First-principles data

* otherwise H-covered Si(110), band of the Si-H stretch of SiH bonded to Ge and two Si (one mode per cell) at the reacting site after the step SiH2Cl* → SiH* + HCl(g) (at two bonded surface atoms (Ge-SiH2Cl and Ge-H)), 1.3 nm² cell: r²SCAN+rVV10 (remark: the product may have lower forms) harmonic wavenumber 2144 cm-1, anharmonic wavenumber (Morse estimate) 2064 cm-1, harmonic wavenumber with D in place of H 1542 cm-1
* amorphous SiO₂ with 4.1 OH/nm², band of the C-C stretch of CH bonded to two C (mixed with the skeletal bend at CH bonded to two C; bend of CH bonded to two C; the 4th highest in wavenumber of 4 such; one mode per cell) at the reacting site after the step O-H* + SiPh(OMe)3 → O-SiPh(OMe)2* + MeOH, 1.5 nm² supercell: r²SCAN+rVV10 (remark: such values missed their lab check in r2SCAN+rVV10; one small patch, and a learned potential made the glass; the product may have lower forms) harmonic wavenumber 1052 cm-1, harmonic wavenumber with D in place of H 856 cm-1